Calculated properties

Q: What does PET-OMat-S (machine-learned potential) give for Cr4VN3 in P6_3/mmc (remark: without LO-TO splitting)?
A: The maximum zone-center phonon frequency (no LO-TO splitting) is 560 cm⁻¹.

Task: estimate the r2SCAN result for Y2PdMn3Ga4 in P-4m2.
Answer: cell volume per atom 18.6 Å3/atom

Q: What does r2SCAN+D3(BJ) give for C3H9ClSi in P2_1/m (under biaxial strain of +3% in the (100) plane, other dimensions fixed)?
A: The theoretical bandgap is 6.39 eV.

Q: What does HISS give for YMn3Ga9 in C2/m?
A: The net spin moment is 0.74 Bohr magnetons per atom.

Task: estimate the SevenNet-l3i5 (machine-learned potential) result for WPt4 in I4/m.
Answer: ΔHf -0.31 eV atom⁻¹

Task: estimate the SCAN+rVV10 result for Cd5Cu in Pmmm.
Answer: density of states N(E) averaged over approximately EF ± 0.2 eV 0.274 states/eV per atom

Task: estimate the r2SCAN result for La4GePTe2 in P2/m.
Answer: cell volume per atom 31.9 Å3/atom

Task: estimate the r2SCAN result for Ba2LiAg3Sn4 in P-4m2.
Answer: mass density 6.684 g/cm^3, mean nearest-neighbour (NN) spacing 2.981 Å, lattice constant a 4.818 Å, lattice parameter c 11.56 Å and Li-site bond length averaged over the 4 nearest neighbours 2.808 Å